Computed values

Formula & System & Method & Remark & Lower limit of the log10 uptake rate ratio (bare SiGe to SiO₂) at 500 °C & Lower limit of the log10 uptake rate ratio (bare SiGe to SiO₂) at 600 °C & log10 uptake rate ratio (bare SiGe over SiO₂, 500 °C, upper bound) & log10 uptake rate ratio (bare SiGe over SiO₂, 600 °C, upper bound) \\
\hline
bare Si0.5Ge0.5(100), with buckled dimers (p(2×2)) versus amorphous SiO2 with 4.1 OH per nm² & initial uptake of methylsilane with no inhibitor, precursor pressure at the surface 10 Pa & transition-state theory on HSE06-D3(BJ)//r2SCAN+rVV10 (no better than guessing on published processes) & r2SCAN+rVV10 missed its lab check on sticking probabilities; first steps on ideal surfaces, not a film's selectivity; one patch of a glass that a learned potential made; the limits are for a further step that takes 1 s or no time; the slab has a lower form; this approach missed its lab check on selectivity & 7.5 & 5.3 & 8.8 & 8.0 \\